{"formula": "β-cristobalite SiO2", "sg": "I-42d", "case": "+1.5% biaxial strain in the (001) plane", "xc": "r²SCAN", "energy relative to the unstrained structure [meV/atom]": 0.401, "average in-plane normal stress (+ tensile, − compressive) [GPa]": 0.630}
{"formula": "2H graphite (carbon)", "case": "shear strain of +3% between the [11̄00] and [112̄0] directions", "xc": "GFN1-xTB (tight binding)", "energy relative to the unstrained structure [meV/atom]": 9.448, "shear stress [GPa]": 12.09}
{"formula": "zinc blende cadmium telluride", "sg": "F4̄3m", "case": "+1% (001) biaxial strain", "xc": "LDA", "energy relative to the unstrained structure [meV/atom]": 0.894, "average in-plane normal stress (+ tensile, − compressive) [GPa]": 0.438}
{"formula": "galena (lead sulfide)", "sg": "Fm3̄m", "case": "-1.5% (001) biaxial strain", "xc": "r²SCAN", "energy relative to the unstrained structure [meV/atom]": 6.204, "average in-plane normal stress (+ tensile, − compressive) [GPa]": -2.522}
{"formula": "rock salt lanthanum phosphide", "case": "[001] axis strained uniaxially by -0.75%", "xc": "MACE-MPA-0 (machine-learned potential)", "energy relative to the unstrained structure [meV/atom]": 0.705, "uniaxial stress σ (positive in tension) [GPa]": -1.097}
{"formula": "γ-zirconium monohydride", "case": "shear strain of +2.25% between the [001] and [100] directions", "xc": "PET-OMat-S (machine-learned potential)", "energy relative to the unstrained structure [meV/atom]": 0.974, "shear stress [GPa]": 1.004}
{"formula": "fcc iridium", "sg": "Fm3̄m", "case": "shear strain of +4.5% between the [001] and [110] directions", "xc": "MEAM (force field)", "energy relative to the unstrained structure [meV/atom]": 24.15, "shear stress [GPa]": 12.15}
{"formula": "rock salt titanium nitride", "case": "+2.4% strain along [111], no Poisson relaxation", "xc": "MEAM (force field)", "energy relative to the unstrained structure [meV/atom]": 9.235, "uniaxial stress σ (positive in tension) [GPa]": 12.62}
{"formula": "rock salt lead selenide", "case": "-2.4% (001) biaxial strain, out-of-plane dimension fixed", "xc": "PBEsol", "energy relative to the unstrained structure [meV/atom]": 16.82, "average in-plane normal stress (+ tensile, − compressive) [GPa]": -4.058}
{"formula": "fcc copper", "case": "+1.6% (001) biaxial strain", "xc": "GFN1-xTB (tight binding)", "energy relative to the unstrained structure [meV/atom]": 0.810, "average in-plane normal stress (+ tensile, − compressive) [GPa]": 0.539}
{"formula": "wurtzite zinc oxide", "case": "[0001] axis strained uniaxially by +2%", "xc": "PBEsol+D3", "energy relative to the unstrained structure [meV/atom]": 1.828, "uniaxial stress σ (positive in tension) [GPa]": 2.208}
{"formula": "periclase (magnesium oxide)", "case": "-0.5% (001) biaxial strain", "xc": "vdW-DF-cx", "energy relative to the unstrained structure [meV/atom]": 0.452, "average in-plane normal stress (+ tensile, − compressive) [GPa]": -1.510}
{"formula": "cubic rubidium selenide", "case": "-2.25% (001) biaxial strain", "xc": "PBEsol", "energy relative to the unstrained structure [meV/atom]": 4.692, "average in-plane normal stress (+ tensile, − compressive) [GPa]": -0.689}
{"formula": "rock-salt CaS", "sg": "Fm-3m", "case": "+0.8% biaxial strain in the (001) plane", "xc": "LDA", "energy relative to the unstrained structure [meV/atom]": 1.458, "average in-plane normal stress (+ tensile, − compressive) [GPa]": 1.321}
{"formula": "ordered Sn₀.₅Ge₀.₂₅Si₀.₂₅", "sg": "P4̄m2", "case": "+3.6% (001) biaxial strain, out-of-plane dimension fixed", "xc": "SevenNet-l3i5 (machine-learned potential)", "energy relative to the unstrained structure [meV/atom]": 24.94, "average in-plane normal stress (+ tensile, − compressive) [GPa]": 3.619}
{"formula": "ZnSr₂N₂", "sg": "I4/mmm", "case": "+2.25% (001) biaxial strain", "xc": "vdW-DF-C09", "energy relative to the unstrained structure [meV/atom]": 9.198, "average in-plane normal stress (+ tensile, − compressive) [GPa]": 3.371}
{"formula": "zinc blende gallium arsenide", "sg": "F4̄3m", "case": "+3% strain along [001], no Poisson relaxation", "xc": "GFN1-xTB (tight binding)", "energy relative to the unstrained structure [meV/atom]": 5.508, "uniaxial stress σ (positive in tension) [GPa]": 2.412}
{"formula": "ordered AlP₀.₅As₀.₅", "sg": "P4̄m2", "case": "+1% (001) biaxial strain", "xc": "PET-MAD-S 1.6 (machine-learned potential)", "energy relative to the unstrained structure [meV/atom]": 1.516, "average in-plane normal stress (+ tensile, − compressive) [GPa]": 1.109}
{"formula": "NaNCO", "sg": "R3m", "case": "-1.2% biaxial strain in the (0001) plane", "xc": "WC", "energy relative to the unstrained structure [meV/atom]": 0.721, "average in-plane normal stress (+ tensile, − compressive) [GPa]": -0.468}
{"formula": "NiSi₃P₄", "sg": "I4̄2m", "case": "-4.5% (001) biaxial strain, out-of-plane dimension fixed", "xc": "PBEsol", "energy relative to the unstrained structure [meV/atom]": 62.24, "average in-plane normal stress (+ tensile, − compressive) [GPa]": -14.12}
{"formula": "wurtzite BP", "sg": "P63mc", "case": "-2.4% biaxial strain in the (11-20) plane", "xc": "rSCAN", "energy relative to the unstrained structure [meV/atom]": 20.78, "average in-plane normal stress (+ tensile, − compressive) [GPa]": -12.33}
{"formula": "lithium (Li)", "sg": "Fm3̄m", "case": "+3.6% (110) biaxial strain", "xc": "r²SCAN", "remark": "doubtful", "energy relative to the unstrained structure [meV/atom]": 3.419}
{"formula": "zinc-blende CdSe", "sg": "F-43m", "case": "-2.4% uniaxial strain along [001], other dimensions held", "xc": "MACE-MPA-0 (machine-learned potential)", "energy relative to the unstrained structure [meV/atom]": 2.620, "uniaxial stress σ (positive in tension) [GPa]": -1.162}
{"formula": "D022 TiAl3", "sg": "I4/mmm", "case": "+2% uniaxial strain along [110]", "xc": "EAM (force field)", "remark": "doubtful: it relaxed to a cell whose proportions differ from the given one's by over 8%", "energy relative to the unstrained structure [meV/atom]": 2.714, "uniaxial stress σ (positive in tension) [GPa]": 2.462}
{"formula": "lithium niobite (LiNbO₂)", "case": "+1.5% (0001) biaxial strain, out-of-plane dimension fixed", "xc": "PBEsol", "energy relative to the unstrained structure [meV/atom]": 6.667, "average in-plane normal stress (+ tensile, − compressive) [GPa]": 7.960}
{"formula": "ZrO2", "sg": "P42/nmc", "case": "+3% biaxial strain in the (001) plane, other dimensions held", "xc": "PBEsol", "energy relative to the unstrained structure [meV/atom]": 33.72, "average in-plane normal stress (+ tensile, − compressive) [GPa]": 15.71}
{"formula": "ZnSiN2", "sg": "R3m", "case": "+1.5% biaxial strain in the (11-20) plane", "xc": "PBE", "energy relative to the unstrained structure [meV/atom]": 5.153, "average in-plane normal stress (+ tensile, − compressive) [GPa]": 4.991}
{"formula": "wurtzite ZnS", "sg": "P63mc", "case": "+1.5% biaxial strain in the (0001) plane", "xc": "PET-OMat-S (machine-learned potential)", "energy relative to the unstrained structure [meV/atom]": 4.181, "average in-plane normal stress (+ tensile, − compressive) [GPa]": 2.119}
{"formula": "wurtzite AlN", "sg": "P63mc", "case": "+1% biaxial strain in the (0001) plane", "xc": "PET-MAD-S 1.6+D3(BJ) (machine-learned potential)", "energy relative to the unstrained structure [meV/atom]": 2.818, "average in-plane normal stress (+ tensile, − compressive) [GPa]": 4.297}
{"formula": "tetragonal barium peroxide", "sg": "I4/mmm", "case": "-1.2% (001) biaxial strain", "xc": "PBE", "energy relative to the unstrained structure [meV/atom]": 2.857, "average in-plane normal stress (+ tensile, − compressive) [GPa]": -2.115}
{"formula": "hcp magnesium", "sg": "P6₃/mmc", "case": "+4.5% (101̄0) biaxial strain", "xc": "EAM (force field)", "energy relative to the unstrained structure [meV/atom]": 18.76, "average in-plane normal stress (+ tensile, − compressive) [GPa]": 2.580}
{"formula": "zinc germanium nitride (ZnGeN₂)", "sg": "R3̄m", "case": "-3.6% (0001) biaxial strain", "xc": "PBE", "energy relative to the unstrained structure [meV/atom]": 41.72, "average in-plane normal stress (+ tensile, − compressive) [GPa]": -20.07}